Simulation summary

We ran MACE-MPA-0 (machine-learned potential) on ordered Sn0.5Ge0.5O in Pc (remark: doubtful: it includes the strain energy of another functional's geometry) and found that its mixing enthalpy with respect to Pca21 GeO and Pca21 SnO is -11.39 meV/atom.